Simulation summary

Ni(CO)4(ads) → Ni(CO)3(ads) + CO(ads) on NiAl(110) (Al/Ni termination, Al precoverage 12.8 nm⁻²), 0.94 nm² cell | optB88-vdW//rev-vdW-DF2 (remark: this method puts whole depositions too far uphill; the surface itself rearranges; an adsorbed state may be short-lived) | reaction energy (each species adsorbed separately): -0.35 eV
regular Ge-Si bond near the SiO2/Ge(001) interface, 0.2 Å into the amorphous SiO2 from interface 2, at a site bonded to 2 Ge + 1 O + 1 Si, Fermi level at the VBM of Ge | HSE06 (remark: one site in one model; includes a wider rearrangement of the stack; the defect moves or rebonds away from this site; not checked against measurements) | formation energy from the neutral site as built (charge +1): 0.23 eV
NH2O⁻-induced splitting of Si(OSiH3)2(OH)-OSiH3 (SiO2 model cluster) at its Si–O bond under aqueous conditions, 3 further explicit waters, etchant at 1 mol/L, associative path | LC-ωPBE-D3(BJ)/SMD//B3LYP-D4 (remark: this method missed its lab check) | Gibbs energy of the second intermediate relative to the separated reactants (adduct, 25 °C): 22.2 kJ/mol
a-In–Ga–Zn–O with cation ratio In:Ga:Zn = 2:1:3, O atom (neighbours Ga at 1.85 Å (which has 4 O), Zn at 2.06 Å (4 O), Zn at 2.13 Å (4 O), In at 2.17 Å (6 O); 2.68 Å from the defect) at an O vacancy with one H 2.2 Å away (charge -1; as H on metal; the missing O was bonded to 1 Ga and 2 Zn; the metals nearest to the vacant site are In at 1.6 Å, In at 1.8 Å, Ga at 2.5 Å, Zn at 2.6 Å and Zn at 3.2 Å) | r²SCAN (remark: such values missed their lab check; a learned potential made the glass; the structure isn't a minimum in HSE06; metals trap two of the electrons, and in HSE06 such forms are almost never as stable as charge +1; includes a lasting rearrangement of the glass) | quadrupole coupling C_Q of ¹⁷O: 2.55 MHz | field-gradient asymmetry η: 0.81
a single Co adatom on Cu(100) with a quarter monolayer of Cl | r2SCAN+rVV10 (remark: not checked against measurements; the added element's arrangement is assumed) | hopping diffusion barrier in the easiest direction: 0.331 eV
OH-terminated amorphous InGaZnO4 (6.9 OH nm⁻²), C atom (in a molecule with no bond to the surface; bonded to O and Co; one of 2 alike) of intact adsorbed CoCp(CO)2, coverage 0.86 per nm² | HSE06 ΔSCF on r2SCAN+rVV10 geometries (remark: not checked against measurements; one small patch, and a learned potential made the glass; the surface is metastable, as it has a lower form; less sure, as electrons probably drifted into a level that the hole pulls down) | core-level C 1s binding-energy shift (relative to C bonded to O and Co in gaseous CoCp(CO)2): -0.32 eV
aqueous conversion of [Co(C10H13N2O8)(H2O)]⁻ (octahedral, quartet, ligand bound by 2 amine N and 3 carboxyl O, protonated at carboxyl O) to [Co(C10H13N2O8)]⁻ (octahedral, quartet, ligand bound by 2 amine N and 4 carboxyl O, protonated at carboxyl O), balanced by liquid water; ligand, in any protonation state: ethylenediaminetetraacetate | ωB97M-V/SMD//B3LYP-D4 with 12 explicit outer waters and a learned potential's vibrations (remark: not checked against measurements; unsure by about 10 kJ/mol) | standard Gibbs energy change at 25 °C: 1.0 kJ/mol
Si(111), with one CH3 on each top Si atom, F atom (bonded to Si of the surface) of reacted ClF3 (split into ClF (with no bond to the surface), CH3F (with CH3 from the slab, with no bond to the surface) and F (on Si)), coverage 0.87 per nm² | HSE06 ΔSCF on r2SCAN+rVV10 geometries (remark: not checked against measurements; other products may be lower) | core-level F 1s binding-energy shift (relative to F bonded to Cl in gaseous ClF3, a mean over 3 such atoms): -3.64 eV
gaseous Sr(OH), name: hydroxostrontium | binary-encounter-Bethe (BEB) theory on G0W0 levels//ωB97X-D3(BJ) (remark: not checked against measurements) | total electron-impact ionization cross section at 8 eV: 2.07 Å² | total electron-impact ionization cross section at 10 eV: 3.13 Å² | total electron-impact ionization cross section at 12 eV: 4.16 Å² | total electron-impact ionization cross section at 15 eV: 5.27 Å² | total electron-impact ionization cross section at 20 eV: 6.48 Å² | total electron-impact ionization cross section at 30 eV: 7.44 Å²
paired Zr_Mo and O_S substitutionals at adjacent sites in free-standing monolayer 2H-MoS2 | HSE06 | most stable charge with Fermi level in mid gap: -1 e | highest stable charge: 0.00 e | lowest stable charge: -2 e
Ta(110) (clean surface), C atom (in C5H5; bonded to H and 2 C, and to 2 Ta of the surface; one of 4 alike) of the adsorbed product of the step RuCp2 → Ru(C5H5)* + C5H5*, coverage 0.81 per nm² | PBEsol ΔSCF on r2SCAN+rVV10 geometries (remark: not checked against measurements; the product may have lower forms) | core-level C 1s binding-energy shift (relative to C bonded to H, 2 C and Ru in gaseous RuCp2, after adding the adsorbate-free surface's work function): -1.08 eV
acid dissociation [Sn(C3H2O4)(H2O)2] ⇌ [Sn(C3H2O4)(OH)]⁻ + H2O + H⁺ in aqueous solution, ligand, in any protonation state: malonate | ωB97M-V/SMD//B3LYP-D4 with 12 explicit outer waters plus a DLPNO-CCSD(T) correction found without them (remark: the same calculation in ωB97M-V/SMD missed its lab check; the method's mean absolute error on like measurements is 1.9 log units) | pKa at 25 °C: 5.7
SiC (F-43m), Ti on Si's site at the Si core of the 90° Shockley partial, Burgers vector 1/6⟨112⟩, line along ⟨110⟩, glide plane (111), core structure: glide set, with the double-period reconstruction, one defect per 12.3 Å of line | HSE06 on r2SCAN geometries (remark: the same calculation in r2SCAN missed its lab check in Si) | binding energy to the dislocation (positive if they attract, charge 0): 0.82 eV
first transition state in the aqueous cleavage of the Si-O bond of Si(C(CH3)3)(OH)2-OSiH3 (a cluster model of a low-k film or a silane's monolayer) by water (helped by H3PO4), 3 further explicit waters, etchant at 1 mol/L, associative path; at this point: Si-O forms and 2 H transfers | B3LYP-D4/C-PCM | Si-O distance (bond to the leaving group): 1.825 Å | magnitude of the imaginary frequency: 489 cm-1 | Si-O distance (forming bond): 2.079 Å | angle between the forming bond and the bond to the leaving group: 168 degrees
the reaction Rh(acac)(cod)* → Rh(cod)* + acac* on Rh(111) precovered with 2.5 CH3 per nm², 1.57 nm² cell, acac: acetylacetonate, cod: 1,5-cyclooctadiene | rev-vdW-DF2 (remark: this method missed its lab check on clean surfaces' barriers; the layer rearranges into a higher form than its reference, and a lower one may exist; the search may have missed a lower arrangement of the layer; any barrier to entering the layer is left out; DFT didn't follow the whole path) | energy of the transition state relative to the gas-phase reactant: -2.02 eV
hexagonal Co (P63/mmc, No. 194), [-12-10]-oriented step edge on the (10-10) face, unreconstructed, terrace ending in a close pair of planes, one layer high, from the vicinal (30-31) surface with terraces 11.9 Å wide, second lowest-energy edge termination in PBEsol, whose least coordinated atom is Co with 6 neighbours | r2SCAN+rVV10 on rescaled PBEsol geometries (remark: this method missed its lab check) | step formation energy per period: 637 meV | step formation energy per length: 258.3 meV/Å
second transition state in the aqueous cleavage of the Si-O bond of Si-OH at a corner of the cube Si8O12, whose other corners bear H (a cluster model of SiO2) by acid hydrolysis with H3O⁺, 3 further explicit waters, etchant at 1 mol/L, associative path; at this point: Si-O breaks and 2 H transfers | ωB97M-V/SMD//B3LYP-D4 | Si-O Wiberg bond order (bond to the leaving group): 0.21 | intrinsic atomic orbital charge on the central Si: 1.93 e | intrinsic atomic orbital charge on the leaving O: -0.73 e
freestanding (101)-oriented HfO2 thin film 8 cation layers thick, cut from the ferroelectric orthorhombic Pca2_1 phase, polar axis c, with 1 × (O replaced by N on the positive face and H⁺ added on the negative face) per 36 Å² cell | HSE06 on r2SCAN+rVV10 geometries (remark: not checked against measurements; the bare film is only metastable; sensitive to the arrangement of H) | change in ionisation energy from the bare film (from the bulk band edge, mean of both faces): -0.35 eV
Ir(hfac)(CO)2 adsorbed on Ir(111) precovered with 1.2 hfac per nm², 1.61 nm² cell, hfac: hexafluoroacetylacetonate | r2SCAN+rVV10//rev-vdW-DF2 (remark: the same calculation in rev-vdW-DF2 missed its lab check on clean surfaces) | adsorption energy (negative if bound): -3.51 eV | change in adsorption energy from the clean surface (positive if weaker): 0.10 eV
a-In–Ga–Zn–O with cation ratio In:Ga:Zn = 1:1:4, Ga atom (bonded to 4 O; 3.56 Å from the defect) at an O vacancy holding one H (charge +1; as H on metal; the missing O was bonded to 1 In and 3 Zn; nearest metals Zn at 1.8 Å, Zn at 1.8 Å, Zn at 2.0 Å, In at 2.4 Å and Ga at 3.6 Å) | HSE06 on r2SCAN geometries (remark: such values missed their lab check; a learned potential made the glass; the sign means little, as η is near 1) | quadrupole coupling C_Q of ⁷¹Ga: 10.3 MHz
fluorinated rutile GeO2(110) with 5.6 terminal and 5.6 bridging F per nm², etch step *GeF + HCl(g) → *GeF-Cl + H (on 1 O) (HCl splitting its H-Cl bond), 1.07 nm² cell | RPBE//r2SCAN+rVV10 (remark: not checked against measurements; other bonds change too; sensitive to the slab's thickness) | reaction energy (from the separated reactants to the product): 1.53 eV
dissociation of adsorbed CH3NH2 to adsorbed CH3 and NH2 on Sc/Si-terminated ScSi(010) (c < a < b setting) | RPBE//rev-vdW-DF2 (remark: not checked against measurements) | reaction energy (each species adsorbed separately): -1.04 eV
reconstructed amorphous Al2O3 with OH, plus 7.2 HCl per nm², recoil ejection of HCl from the surface, kick along the outward normal to the group HCl as a whole, which has no covalent bonds to the surface and whose Cl is outermost, 1.11 nm² cell at 0 K | r2SCAN molecular dynamics (remark: not checked against measurements; may be off, as the trajectory didn't conserve energy well; a learned potential made the glass) | threshold recoil energy: 0.318 eV | ratio of the threshold recoil energy to the frozen-atom removal energy: 0.87
(10-10) slab in vacuum with 6 cation layers cleaved from bulk wurtzite ZnO (space group P6_3mc), 2×1 cell, bare, doped with 1 Mg for Zn per 34 Å² cell, dopants in the second cation layer | r2SCAN+rVV10 (remark: not checked against measurements) | mean change on doping in the bond vectors of cation layer 1 (counted from the face near the dopants): 0.01 Å | mean change on doping in the bond vectors of cation layer 2 (counted from the face near the dopants): 0.01 Å | mean change on doping in the bond vectors of cation layer 3 (counted from the face near the dopants): 0.01 Å | mean change on doping in the bond vectors of cation layer 4 (counted from the face near the dopants): 0.00 Å | mean change on doping in the bond vectors of cation layer 5 (counted from the face near the dopants): 0.00 Å | mean change on doping in the bond vectors of cation layer 6 (counted from the face near the dopants): 0.00 Å
a-In–Ga–Zn–O with cation ratio In:Ga:Zn = 10:1:1, In atom (bonded to 6 O at 2.09 to 2.28 Å), defect-free, quenched sample 7 | r2SCAN with semicore states (remark: such values missed their lab check, which had only other elements; a learned potential made the glass) | quadrupole coupling C_Q of ¹¹⁵In: -211 MHz
clean InP(110) surface, recoil ejection of P from the surface, kick along the outward normal to the P atom, which has 3 P-In bonds to the surface and lies 0.01 Å below the highest atom, 1.47 nm² cell at 0 K | r²SCAN (remark: on a coarse k-mesh that may miss the band edges) | theoretical band gap of the slab (before the kick): 1.90 eV
gallium zinc oxide (amorphous, 1 Ga per 2 Zn), O atom (neighbours Ga at 1.83 Å (which has 4 O), Ga at 1.84 Å (4 O), Zn at 2.13 Å (4 O); 3.5 Å from the defect) at an O vacancy (charge +2; the missing O was bonded to 1 Ga and 2 Zn; nearest metals Ga at 1.9 Å, Zn at 2.6 Å, Zn at 3.0 Å, Ga at 3.0 Å and Zn at 3.6 Å) | r2SCAN ΔSCF (remark: not checked against measurements; a learned potential made the glass; without the cell's charged background, about 0.2 eV higher per unit of positive charge) | core-level O 1s binding-energy shift (relative to its element's mean in the defect-free film): -0.33 eV
CH3CH(CH3)OH adsorbed on Pt(111) | RPBE//rev-vdW-DF2 (remark: the same calculation in rev-vdW-DF2 missed its lab check) | adsorption energy (negative if bound): 0.12 eV | formation energy (against CH4(g), H2O(g) and H2(g)): 2.71 eV
aniline adsorbed on α-cristobalite SiO2(101) with 4.9 Cl per nm², coverage 0.61 per nm², intact | ωB97M-V//r2SCAN+rVV10 (remark: not checked against measurements) | adsorption energy (negative if bound): -0.47 eV
hexagonal ZnO (P63mc, No. 186), Na_i at a pure-edge threading dislocation with b = 1/3⟨11-20⟩, Burgers vector 1/3⟨11-20⟩, line along [0001], glide plane (1-100), core structure: 8 ring, one defect per 10.4 Å of line | r²SCAN | distance from Na to its nearest atom (at the core, charge +1): 2.17 Å | Löwdin charge of Na (at the core, charge +1): 0.67 e | distance of its best site from the core's centre (charge +1): 3.1 Å | excess Voronoi volume of its best site in the clean core (charge +1): 1.2 %
N vacancy near the heterointerface of Al0.5Ga0.5N grown pseudomorphically on GaN(0001), 3.6 Å into the GaN from interface 2, the N face, (000-1), of GaN against Al0.5Ga0.5N, at a site bonded to 4 Ga | HSE06 (remark: one site in one model; this method missed its lab check) | transition level above valence band of GaN (+3/+1): 0.49 eV | transition level below conduction band of GaN (+3/+1): 2.72 eV | transition level above valence band of Al0.5Ga0.5N (+3/+1): 0.76 eV | transition level below conduction band of Al0.5Ga0.5N (+3/+1): 3.39 eV | transition level above valence band of GaN (+1/0): 3.11 eV | transition level below conduction band of GaN (+1/0): 0.10 eV
SiHI2 adsorbed on a silicon-terminated Mo3Si(110) slab precovered with 4.4 chlorine atoms per nm², 1.35 nm² cell | r2SCAN+rVV10//rev-vdW-DF2 (remark: the same calculation in rev-vdW-DF2 missed its lab check on clean surfaces; the layer rearranges into a higher form than its reference, and a lower one may exist) | formation energy (against HI(g), SiH4(g) and H2(g)): -3.37 eV